{"compound": "Y4SiGeS2", "space_group": "I-4m2", "method": "r²SCAN+SOC", "remark": "doubtful: the average over energy may be far from the value at the Fermi level itself, and can even change the other way", "density of states within about 0.2 eV of the Fermi level [states/eV per atom]": 0.156}
{"compound": "Ca2Rh2Zn", "space_group": "Immm, #71", "method": "DFT (LDA)", "density of states within about 0.2 eV of the Fermi level [states/eV per atom]": 0.598}
{"compound": "SrCu3", "space_group": "R-3m, #166", "method": "hybrid DFT (HSE06)", "density of states within about 0.2 eV of the Fermi level [states/eV per atom]": 0.312, "mean Fermi velocity [10⁵ m/s]": 8.435}
{"compound": "La3Sb2Te", "space_group": "P-3m1", "method": "r²SCAN+SOC", "density of states within about 0.2 eV of the Fermi level [states/eV per atom]": 0.367}
{"compound": "CaCuGeH", "space_group": "P4/nmm, #129", "method": "rev-vdW-DF2", "density of states within about 0.2 eV of the Fermi level [states/eV per atom]": 0.341}
{"compound": "TiNi5Sb", "space_group": "P4/mmm, #123", "system": "cell parameters taken from TiPd5Sb", "method": "SG4", "density of states within about 0.2 eV of the Fermi level [states/eV per atom]": 0.622}
{"compound": "CrFe4Co", "space_group": "F-43m", "system": "on the lattice of CrFe4Pd", "method": "DFT (r2SCAN)", "density of states within about 0.2 eV of the Fermi level [states/eV per atom]": 1.274, "spin polarisation near the Fermi level [%]": 32.00, "largest spin moment on one atom [μB]": 3.102}
{"compound": "La3AlO", "space_group": "Pm-3m, #221", "method": "sX-LDA", "density of states within about 0.2 eV of the Fermi level [states/eV per atom]": 0.370}